DFT results

| Compound | Case | Method | Remark | Spectral width of the emission at T = 0 K (h⁺ capture, initial q = -1) [eV] |
|---|---|---|---|---|
| monoclinic HfO2 | complex formed by interstitial H and S on the O site (H_{i}–S_{O}), at the O site with 3 Hf neighbors (average distance 2.08 Å), spin moment 1 μB in the 0 charge state and 0 μB in the -1 charge state | r²SCAN | one charge is never the lowest (negative U); the host also self-traps holes; such values missed their lab check | 0.46 |